Formula  Symmetry  Case  Theory  Remark  Surface energy [J/m2]
trigonal Mg6IrPd2  P-3m1, trigonal  (10-10) facet, 7.9 Å slab  SevenNet-l3i5 (machine-learned potential)  -  0.8
Zr2Ti3N5  Immm  (010) surface, 6.6 Å film  LDA  doubtful: it includes the strain energy of another functional's geometry  1.8
full-Heusler TiFe2Si  -  (110) facet, 6.0 Å slab  r2SCAN  doubtful  3.0
monoclinic CoCr2Te4  C2/m, monoclinic  (001) facet, 11.6 Å slab  MACE-MPA-0 (machine-learned potential)  -  0.8
orthorhombic Sr2Au  Pnnm, orthorhombic  (001) facet, 4.5 Å slab  r2SCAN+SOC  -  0.6
monoclinic V5Mo2  C2/m, monoclinic  (100) facet, 9.0 Å slab  r2SCAN+SOC  doubtful: it includes the strain energy of another functional's geometry  3.1
MoIr5  C2/m  (010) surface, 5.8 Å film  PET-MAD-S 1.6 (machine-learned potential)  -  3.3
hexagonal Co3Ag  P-6m2, hexagonal  (11-20) facet, 6.4 Å slab  HSE06  doubtful: it includes the strain energy of another functional's geometry  1.0
hexagonal ScPt3Al2  P6_3/mmc, hexagonal  (10-10) facet, 7.4 Å slab  PET-MAD-S 1.6 (machine-learned potential)  -  2.0
orthorhombic Li5ReN4  Pmmn, orthorhombic  (010) facet, 10.0 Å slab  r2SCAN  doubtful: it includes the strain energy of another functional's geometry  1.0
trigonal Mo2CrRuN4  P-3m1, trigonal  (10-10) facet, 4.9 Å slab  PBEsol  doubtful: the reference from which the result counts may be unsound  1.5
tetragonal Ca4In2O  I4_1/amd, tetragonal  (001) facet, 6.8 Å slab  r2SCAN  -  0.7